Computed values

Formula & Method & Remark & Result \\
\hline
Y on BAs(110) & r²SCAN with HSE06 band edges & this method failed a lab check: a barrier's change between two contacts on one III–V crystal; this method failed a lab check: a barrier's change between two nitrides or other such compounds on Si or Ge & electron Schottky barrier 1.52 eV; hole Schottky barrier 0.245 eV \\
TaB(111) contact to Pr$_2$O$_2$S(0001), coincidence cell 2 & r²SCAN+rVV10 with HSE06 band edges & this method failed a lab check: a barrier's change between two metals on one substrate; 4f levels left out & electron Schottky barrier 0.938 eV; hole Schottky barrier 2.94 eV \\
HfN/CdZnTe$_2$(001) metal-semiconductor junction & r²SCAN with HSE06 band edges & this method failed a lab check: a barrier's change between two contacts on one III–V crystal; this method failed a lab check: a barrier's change between two nitrides or other such compounds on Si or Ge & electron Schottky barrier 0.937 eV; hole Schottky barrier 0.540 eV \\
WSi$_2$/GaP(110) metal-semiconductor junction & r²SCAN with HSE06 band edges & this method failed a lab check: a barrier's change between two contacts on one III–V crystal; this method failed a lab check: a barrier's change between two nitrides or other such compounds on Si or Ge & electron Schottky barrier 1.14 eV; hole Schottky barrier 1.09 eV \\
HfTe$_3$(001) contact to AlAs(100), coincidence cell 2 & r²SCAN+rVV10 with HSE06 band edges & this method failed a lab check: a barrier's change between two metals on one substrate & electron Schottky barrier 1.66 eV; hole Schottky barrier 0.323 eV \\
YP(100) contact to La$_2$SiO$_5$(10-1) & r²SCAN+rVV10 with HSE06 band edges & this method failed a lab check: a barrier's change between two metals on one substrate & electron Schottky barrier 2.59 eV; hole Schottky barrier 3.65 eV \\
TiC(100) contact to AgAlSe$_2$(101) & r²SCAN+rVV10 with HSE06 band edges & this method failed a lab check: a barrier's change between two metals on one substrate & electron Schottky barrier 1.69 eV; hole Schottky barrier 0.623 eV \\
amorphous P$_{0.8}$Ga$_{0.2}$O$_{2.3}$/GaN heterojunction & r²SCAN with hybrid band edges & a learned potential made the glass; this method failed a lab check: barrier for electrons & electron barrier from GaN into P$_{0.8}$Ga$_{0.2}$O$_{2.3}$ 4.35 eV \\